Computed values

* Mo2Se3Te (P-1): r²SCAN+D3(BJ) density of states within about 0.4 eV of the Fermi level 0.269 states/eV per atom
* Ti2V3Mo2 (C2/m): PBEsol density of states within about 0.4 eV of the Fermi level 1.380 states/eV per atom
* Ba2TaS2Se2 (I4/mmm), neutral S-on-Se antisite, 35-atom cell: HSE06 density of states within about 0.4 eV of the Fermi level 0.336 states/eV per atom
* PdCo7Si2Ge2 (No. 6), neutral Co monovacancy (V_Co) (site 5 of 7), 24 atoms/cell: PBEsol density of states within about 0.4 eV of the Fermi level 0.990 states/eV per atom, spin polarisation near the Fermi level -14.63 %, net spin moment of the cell 3.93 μB, largest spin moment on one atom 0.788 μB